Simulation summary

orthorhombic In6P5As in C222 was studied in r²SCAN+D3(BJ)-ATM, where its calculated max. energy gap near EF equals 0.922 eV and its calculated gap between the highest occupied and lowest unoccupied levels equals 0.922 eV.
Within HSE06@PBE, PbSnTe2 in R-3m is found to have a calculated band gap of 0.5 eV.